Crystal, Case, Method, Remark, Zinc-67 quadrupolar coupling C_Q [MHz]
amorphous InGaZnO4 of low density (4.75 g/cm³), "Zn atom (bonded to 4 O at 1.93 to 2.17 Å), defect-free, quenched sample 1", LAK on r2SCAN geometries, such values missed their lab check; a learned potential made the glass, 48.9